Calculated properties

Formula	Symmetry	System	Theory	Result
C3OSc8	R-3m, #166	-	OFR2	density of states within about 0.4 eV of the Fermi level 0.635 states/eV per atom
Co4Cu9Ru	P-6m2, #187	-	MVS	density of states within about 0.4 eV of the Fermi level 0.718 states/eV per atom; spin polarisation near the Fermi level -46.54 %; largest spin moment on one atom 1.931 μB
InB4Sb5	Cm	neutral Sb vacancy (next to 3 B), 30-atom cell	LDA	density of states within about 0.4 eV of the Fermi level 0.153 states/eV per atom
hexagonal B2Nb	-	Fe_Nb center, 1 of 8 replaced	r2SCAN	density of states within about 0.4 eV of the Fermi level 0.326 states/eV per atom; spin polarisation near the Fermi level -7.92 %; net spin moment of the cell 3.33 μB; largest spin moment on one atom 3.066 μB
Mo3Se8Ta	Pm, #6	-	HSE06	density of states within about 0.4 eV of the Fermi level 0.223 states/eV per atom
Ti10Ga6C	P-31m	Ta substituting for Ti (site 1 of 3), 10% Ta	HSE06	density of states within about 0.4 eV of the Fermi level 0.569 states/eV per atom
Al3Ni2Pt	P-3m1, #164	-	TM	density of states within about 0.4 eV of the Fermi level 0.432 states/eV per atom
AlLaZn	P4/nmm, #129	-	HSE06	density of states within about 0.4 eV of the Fermi level 0.630 states/eV per atom